compound, symmetry, case, theory, shortest W–W distance [Å], closest W···Ir contact [Å], shortest Ir–Ir distance [Å]
Ir (iridium), Fm-3m, "tungsten atoms randomly occupying iridium lattice sites, N_defects/N_sites = 5.8/100", DFT (PBEsol), 2.81, 2.63, 2.66